Simulation summary

| Crystal | Symmetry | Functional | Remark | Result |
|---|---|---|---|---|
| rhombohedral Si4 Ti6 Zr1 | R-3m, no. 166 | PET-OMAD-S (machine-learned potential) | - | shear modulus (Hill average) 59.46 GPa; Young's modulus (Hill average) 155.1 GPa; elastic constant C11 211.9 GPa; elastic constant C12 92.45 GPa; elastic constant C13 70.56 GPa; elastic constant C33 308.7 GPa |
| monoclinic Ag2 Si1 Te3 | P2_1/c, no. 14 | PET-OMAD-S (machine-learned potential) | - | shear modulus (Hill average) 13.19 GPa; Young's modulus (Hill average) 34.98 GPa; Poisson's ratio (Hill average) 0.326; longitudinal speed of sound in a polycrystal 2.859 km/s; transverse speed of sound in a polycrystal 1.452 km/s; elastic Debye temperature 160.1 K |
| orthorhombic Ag1 Mg1 Sr1 | Pnma, no. 62 | PET-MAD-S 1.6 (machine-learned potential) | - | shear modulus (Hill average) 15.36 GPa; Young's modulus (Hill average) 40.22 GPa; Poisson's ratio (Hill average) 0.309; longitudinal speed of sound in a polycrystal 3.563 km/s; transverse speed of sound in a polycrystal 1.873 km/s; elastic Debye temperature 205.9 K |
| tetragonal Fe1 Pt5 Zn4 | P4/mmm, no. 123 | MACE-MPA-0 (machine-learned potential) | - | shear modulus (Hill average) 70.15 GPa; Young's modulus (Hill average) 186.5 GPa; elastic constant C11 295.0 GPa; elastic constant C12 104.3 GPa; elastic constant C13 150.1 GPa; elastic constant C33 239.9 GPa |
| tetragonal Co1 Cu1 Ni1 | P4/nmm, no. 129 | PET-OMat-S (machine-learned potential) | - | shear modulus (Hill average) 78.12 GPa; Young's modulus (Hill average) 203.6 GPa; elastic constant C11 307.1 GPa; elastic constant C12 71.46 GPa; elastic constant C13 141.8 GPa; elastic constant C33 230.1 GPa |
| trigonal Cl1 H2 K3 | P-3m1, no. 164 | SevenNet-0 (machine-learned potential) | - | shear modulus (Hill average) 9.33 GPa; Young's modulus (Hill average) 23.35 GPa; elastic constant C11 28.25 GPa; elastic constant C12 10.22 GPa; elastic constant C13 10.05 GPa; elastic constant C33 23.80 GPa |
| tetragonal Mo1 O6 Ta2 | P4_2/mnm, no. 136 | PET-MAD-S 1.6 (machine-learned potential) | - | shear modulus (Hill average) 112.1 GPa; Young's modulus (Hill average) 289.8 GPa; elastic constant C11 313.6 GPa; elastic constant C12 231.2 GPa; elastic constant C13 150.1 GPa; elastic constant C33 406.8 GPa |
| Zr3NiIrPdAl3 | P-6 | PET-OMat-S (machine-learned potential) | - | shear modulus (Hill average) 53.19 GPa; Young's modulus (Hill average) 141.4 GPa; highest zone-centre vibration of the computed cell 325.7 cm⁻¹; energy of mixing from Zr3Ir2PdAl3 and Zr3Ni2PdAl3 in the P-62m structure -5.713 meV/atom; Poisson's ratio (Hill average) 0.329; longitudinal speed of sound in a polycrystal 5.225 km/s |
| hexagonal Al3 Ni1 Ti2 | P6_3/mmc, no. 194 | EAM (force field) | doubtful: it relaxed to a cell whose proportions differ from the given one's by over 8% | shear modulus (Hill average) 24.53 GPa; Young's modulus (Hill average) 67.38 GPa; elastic constant C11 124.9 GPa; elastic constant C12 69.68 GPa; elastic constant C13 73.35 GPa; elastic constant C33 117.6 GPa |
| orthorhombic Ag2 As1 S4 Tl1 | I222, no. 23 | PET-MAD-S 1.6 (machine-learned potential) | - | shear modulus (Hill average) 12.16 GPa; Young's modulus (Hill average) 32.24 GPa; Poisson's ratio (Hill average) 0.326; longitudinal speed of sound in a polycrystal 2.953 km/s; transverse speed of sound in a polycrystal 1.501 km/s; elastic Debye temperature 173.7 K |
| monoclinic Mg1 S2 Te2 Zn3 | Pm, no. 6 | PBEsol | - | shear modulus (Hill average) 21.76 GPa; Young's modulus (Hill average) 57.66 GPa; Poisson's ratio (Hill average) 0.325 |
| monoclinic Fe2 La4 Os1 Rh1 Si8 | Cm, no. 8 | MACE-MPA-0 (machine-learned potential) | - | shear modulus (Hill average) 66.03 GPa; Young's modulus (Hill average) 163.8 GPa; highest zone-centre vibration of the computed cell 381.1 cm⁻¹; energy of mixing from La2OsFeSi4 and La2RhFeSi4 in the Amm2 structure 4.731 meV/atom; Poisson's ratio (Hill average) 0.240; longitudinal speed of sound in a polycrystal 5.424 km/s |
| Ta5Nb2MoC8 | Pm | PET-OMAD-S (machine-learned potential) | - | shear modulus (Hill average) 135.0 GPa; Young's modulus (Hill average) 347.7 GPa; highest zone-centre vibration of the computed cell 658.0 cm⁻¹; energy of mixing from Ta3NbC4 and NbMo3C4 in the Fmm2 structure -6.121 meV/atom; Poisson's ratio (Hill average) 0.288; longitudinal speed of sound in a polycrystal 6.163 km/s |
| cubic Hf1 Rh1 Ru1 Zr1 | F-43m, no. 216 | MACE-MPA-0 (machine-learned potential) | - | shear modulus (Hill average) 47.30 GPa; Young's modulus (Hill average) 130.3 GPa; elastic constant C11 238.0 GPa; elastic constant C12 146.4 GPa; elastic constant C44 48.31 GPa; Poisson's ratio (Hill average) 0.377 |
| KRbSn2S2O | C2/m | MACE-MPA-0 (machine-learned potential) | doubtful: it relaxed to a cell whose proportions differ from the given one's by over 8% | shear modulus (Hill average) 8.25 GPa; Young's modulus (Hill average) 21.72 GPa; highest zone-centre vibration of the computed cell 553.2 cm⁻¹; energy of mixing from KRbSn2O3 and KRbSn2S3 in the R-3m structure -3.757 meV/atom; Poisson's ratio (Hill average) 0.316; longitudinal speed of sound in a polycrystal 3.093 km/s |
| tetragonal Bi4 Rh1 Zn1 | P4/mmm, no. 123 | PET-OMat-S (machine-learned potential) | - | shear modulus (Hill average) 6.66 GPa; Young's modulus (Hill average) 19.22 GPa; elastic constant C11 75.48 GPa; elastic constant C12 58.39 GPa; elastic constant C13 40.45 GPa; elastic constant C33 72.73 GPa |